According to DFT-r2SCAN, CuMg31Ti7NbN32 in P1 has a lowest exciton binding energy including phonon screening of 0.0561 eV, a radius of the lowest-energy exciton including ionic screening of 9.6 Å, a proportion of the lowest exciton's binding energy removed by lattice screening, whether it is direct or indirect of 74 % and a phonon energy at which the cumulative ionic screening reaches 90% of its total of 100 meV.